gold manganese silicide (AuMnSi) (No. 216)
functional: PBE
formation energy: 0.05 eV per atom

GeSb₂Se₄, ultrathin sheet, uniaxially strained in-plane by +2%, normal to a shortest lattice vector
functional: rev-vdW-DF2
mean distance to the nearest neighbour: 2.783 Å
height between the outermost atoms: 10.45 Å
shortest distance from Se to its first shell of neighbours: 2.635 Å
longest distance from Se to its first shell of neighbours: 3.007 Å
transverse strain in the plane: -0.497 %

BaAl2ZrO6 (R32)
functional: rev-vdW-DF2
hole mass (harmonic mean over directions): 1.110 m_e

strontium niobium titanium oxide (Sr₂NbTiO₆) (No. 123)
functional: SevenNet-l3i5 (machine-learned potential)
volume: 13.0 Å³ per atom

Ga₄Se₃S (No. 156)
functional: r2SCAN+D3(BJ)
volume: 23.7 Å³ per atom

tantalum vanadium nitride (TaVN₂) (No. 187), (101̄0)-plane biaxial strain: -2.4%
functional: PBE
volume: 9.5 Å³ per atom

TiNbCo₄ intermetallic (No. 216), (111)-plane biaxial strain: +2.4%
functional: MACE-MPA-0 (machine-learned potential)
energy relative to the unstrained cell: 12.73 meV/atom
mean in-plane stress, positive in tension: 6.504 GPa

Sb₂Se₃ (No. 62), (100)-plane biaxial strain: -2%
functional: PBE+D3(BJ)
remark: doubtful
mean electron effective mass: 0.32 electron masses
experimental value: unstrained Sb2Se3 (Pnma): electron mass = 2.2 m_e

indium gallium aluminum phosphide (In₂GaAlP₄) (No. 115)
functional: r²SCAN
computed band gap: 1.75 eV
experimental value: Al0.25Ga0.25In0.5P (alloy, F-43m): band gap = 2.25 eV (disordered alloy, at direct-indirect crossover composition)

tin molybdenum telluride (SnMoTe₄) (No. 156)
functional: r²SCAN
computed band gap: 0.00 eV

AgInTe2 (I-42d)
functional: AM05
remark: doubtful: it includes the strain energy of another functional's geometry
energy relative to the R3m structure: -52.20 meV/atom

titanium platinum sulfide (TiPtS₄) (No. 164)
functional: PBE+D3(BJ)
elastic constant C33: 42.97 GPa
elastic constant C44: 25.77 GPa
Poisson's ratio (Hill average): 0.204